DFT results

Q: What does r²SCAN give for a (1 0 3)-oriented tetragonal PaMnCoSi2 surface (space group P4/nmm)?
A: The vacuum work function is 3.90 eV.

Q: What does r²SCAN give for the (221) surface of Mn3Si (space group Pm-3n)?
A: The vacuum work function is 4.16 eV.

Task: estimate the GGA-PBEsol result for the (210) surface of BaTaO3 (space group Pm-3m).
Answer: vacuum work function 2.19 eV

Q: What does r²SCAN give for a (1 1 0)-oriented tetragonal Fe2MnGe surface (space group P4/mmm)?
A: The vacuum work function is 4.01 eV.

Q: What does GGA-PBEsol give for a (1 0 0)-oriented orthorhombic Cu3Sn surface (space group Pmma)?
A: The vacuum work function is 4.57 eV.

Task: estimate the r²SCAN result for a (1 0 0)-oriented orthorhombic CrRu6Ga4Al surface (space group Immm).
Answer: vacuum work function 4.69 eV

Task: estimate the r²SCAN result for a (1 1 0)-oriented cubic BaCr2S5 surface (space group Fd-3m).
Answer: vacuum work function 5.00 eV

Q: What does r²SCAN give for a (1 0 0)-oriented orthorhombic La2Ni2In surface (space group Pbam) (ISPIN = 1)?
A: The vacuum work function is 2.81 eV.

Task: estimate the r²SCAN result for a (1 1 0)-oriented orthorhombic IrCuZn3 surface (space group Cmmm).
Answer: vacuum work function 4.11 eV

Task: estimate the r²SCAN result for the (01-12) surface of KBa2RuNb2O9 (space group P-3m1).
Answer: vacuum work function 3.64 eV

Task: estimate the r²SCAN result for a (1 0 0)-oriented cubic Au2Ga3Al surface (space group Pn-3m).
Answer: vacuum work function 4.66 eV

Q: What does GGA-PBEsol give for a (3 0 1)-oriented tetragonal Ta2CoB2 surface (space group P4/mbm)?
A: The vacuum work function is 4.42 eV.

Q: What does r²SCAN give for a (1 0 4)-oriented tetragonal Co3Cu5 surface (space group P4/mmm)?
A: The vacuum work function is 4.95 eV.

Task: estimate the r2SCAN+rVV10 result for the (001) surface of Cr3Mn2 (space group I4/mmm).
Answer: vacuum work function 4.00 eV

Q: What does r²SCAN give for the (301) surface of MnFe8 (space group I4/mmm)?
A: The vacuum work function is 4.73 eV.

Task: estimate the r²SCAN result for a (0 1 2)-oriented orthorhombic SmGdCrNiSi4 surface (space group Pmmn).
Answer: vacuum work function 2.98 eV